- hexagonal Al1 C1 O1 Y1 (P6<sub>3</sub>mc), Si substituting for C, 1/8 substitution: GW (G0W0 from r2SCAN) theoretical max. energy gap near E<sub>F</sub> 1.566 eV, theoretical E<sub>LUMO</sub> − E<sub>HOMO</sub> 1.566 eV
- triclinic Br2 Nb1 O1 (P-1), ultrathin sheet, thickness of 2 layers: r2SCAN+D3(BJ) CBM depth below vacuum 4.87 eV
- Ta4VMn5 (P4/mmm), (101) surface, 5.9 Å film: DFT (r2SCAN) work function φ 3.93 eV
- rhombohedral Ca1 Ni2 Sb2 Zr1 (R3m), (11-20) facet, 4.3 Å thin film: DFT (PBEsol) VBM depth below vacuum 3.56 eV
- tetragonal ordered CoGe<sub>0.2</sub>Si<sub>0.8</sub> (P4/m), (101) facet, 9.7 Å thin film: DFT (r2SCAN) average nearest-neighbor distance ⟨d<sub>NN</sub>⟩ 2.282 Å, film thickness measured between the outermost atomic centers 9.177 Å, shortest interatomic distance d<sub>min</sub> 2.188 Å
- triclinic Cl4 N1 V1 (P-1), neutral native N interstitial, periodic cell with 36 atoms: HSE06+D3(BJ) theoretical max. energy gap near E<sub>F</sub> 2.366 eV, theoretical E<sub>LUMO</sub> − E<sub>HOMO</sub> 2.366 eV, net spin magnetic moment per cell 3 μB, maximum spin magnetic moment on a single atom 1.855 μB
- monoclinic Ir1 O5 Sr1 Zn1 (C2/c), neutral vacancy on the O sublattice (site 1 of 3), periodic cell with 32 atoms: DFT (r2SCAN) (remark: doubtful) average DOS within approximately ±0.4 eV of the Fermi level 0.312 states/eV per atom, electron spin polarization in an energy window around E<sub>F</sub> -17.71 %, net spin magnetic moment per cell 5.995 μB, maximum spin magnetic moment on a single atom 0.867 μB
- Mn3Fe2Co (Cmm2), (010) surface, 5.9 Å film: DFT (r2SCAN) work function φ 4.20 eV
- TiMoSi (Pnma), Re substituting for Mo, 1 in 8: hybrid DFT (HSE06) substitution energy 0.00 eV
- trigonal Cu3 Ni6 Sb1 Sn2 (P-3m1), (10-10) facet, 3.6 Å thin film: hybrid DFT (HSE06) theoretical band gap 0.00 eV
- cubic Ir4 Sr1 Y1 (F-43m), Na substituting for Sr, 1/4 substitution: hybrid DFT (HSE06) substitution energy 0.57 eV
- tetragonal Nb1 Ru2 Ti1 (P4/mmm), Ta substituting for Nb, 1/8 substitution: r2SCAN+SOC substitution energy -0.30 eV
- Fe3Ni5 (Cmmm), Mo substituting for Fe (next to 4 Fe and 8 Ni), 1 in 12: r2SCAN+rVV10 (remark: doubtful) average DOS within approximately ±0.4 eV of the Fermi level 0.679 states/eV per atom, electron spin polarization in an energy window around E<sub>F</sub> -49.83 %, net spin magnetic moment per cell 44.95 μB, maximum spin magnetic moment on a single atom 3.107 μB
- tetragonal Co1 Cu1 Ni2 (P4/mmm), (110) facet, 5.2 Å thin film: DFT (PBEsol) surface formation energy 2.59 J m-2
- CsZnInP2 (C2/m), (010) surface, 8.3 Å film: DFT (PBEsol) surface formation energy 0.49 J m-2
- tetragonal Al1 Na1 Po2 (I4/mcm), (101) facet, 10.7 Å thin film: DFT (PBEsol) surface formation energy 0.40 J m-2
- hexagonal As7 Gd2 Ni12 (P-6), Lu substituting for Gd (15-fold site), 1/4 substitution: DFT (PBEsol) lattice parameter along the a axis 9.238 Å, unit-cell edge length c 3.785 Å, avg. dopant–NN distance (15 neighbors) 3.010 Å, ΔV/V (per-atom volumes) -0.421 %
- tetragonal ordered Ba<sub>0.5</sub>Sr<sub>0.5</sub>AgTeF (P4mm), Ca substituting for Sr, 1/4 substitution: DFT (r2SCAN) substitution energy 0.46 eV
- WMoAs2Br2 (P3m1), neutral As vacancy (next to 3 Mo), 24-atom cell, from the pure elements: r2SCAN+D3(BJ) formation energy E<sub>f</sub> 2.72 eV
- tetragonal Cu1 Hf4 Rh1 (P4/mmm), (110) facet, 9.0 Å thin film: DFT (r2SCAN) average nearest-neighbor distance ⟨d<sub>NN</sub>⟩ 2.687 Å, film thickness measured between the outermost atomic centers 6.735 Å, shortest interatomic distance d<sub>min</sub> 2.654 Å
- monoclinic Br5 Na3 Tl2 (C2/m), (100) facet, 6.3 Å thin film: hybrid DFT (HSE06) theoretical band gap 4.27 eV
- tetragonal Ga5 Ti2 (P4/mbm): DFT (r2SCAN) lattice parameter along the a axis 9.106 Å, unit-cell edge length c 2.771 Å
- Y2Sc2CSb2 (I4/mmm), (100) surface, 4.4 Å film: DFT (r2SCAN) average nearest-neighbor distance ⟨d<sub>NN</sub>⟩ 2.520 Å, film thickness measured between the outermost atomic centers 2.350 Å, shortest interatomic distance d<sub>min</sub> 2.153 Å
- tetragonal Re1 S1 Se1 (I-4m2), As substituting for S, 1/8 substitution: DFT (r2SCAN) lattice parameter along the a axis 6.868 Å, unit-cell edge length c 9.736 Å, avg. dopant–NN distance (3 neighbors) 2.455 Å, ΔV/V (per-atom volumes) 0.547 %
- trigonal Mo4 Nb2 W3 (P-3m1), (10-10) facet, 7.7 Å thin film: DFT (r2SCAN) average DOS within approximately ±0.2 eV of the Fermi level 0.769 states/eV per atom
- tetragonal Ga1 Ir2 Ti1 (P4/mmm), Sn substituting for Ga, 1/8 substitution: DFT (r2SCAN) lattice parameter along the a axis 4.089 Å, unit-cell edge length c 3.484 Å, avg. dopant–NN distance (12 neighbors) 2.808 Å, ΔV/V (per-atom volumes) 1.381 %
- orthorhombic Cs2 Li1 Sb1 (Cmcm), (010) facet, 8.7 Å thin film: SG4 VBM depth below vacuum 1.38 eV
- trigonal C2 Ge2 Ti1 V3 (P3m1), neutral vacancy on the vanadium sublattice (site 3 of 3), 32-atom simulation cell, with respect to the elemental phases: DFT (PBEsol) formation energy E<sub>f</sub> 3.48 eV
- Ca2Pd6Ga (C2/m), (001) surface, 5.9 Å film: DFT-LDA average DOS within approximately ±0.2 eV of the Fermi level 0.287 states/eV per atom
- tetragonal Au3 Y4 Zn1 (P4/mmm), (110) facet, 12.6 Å thin film: vdW-DF-cx (remark: doubtful: it includes the strain energy of another functional's geometry) surface formation energy 1.44 J m-2
- hexagonal Ag3 Al1 (P-6m2), (11-20) facet, 8.7 Å thin film: DFT (r2SCAN) theoretical band gap 0.00 eV
- tetragonal B1 C3 Ca4 Ru4 (I4mm): DFT-LDA average DOS within approximately ±0.4 eV of the Fermi level 0.545 states/eV per atom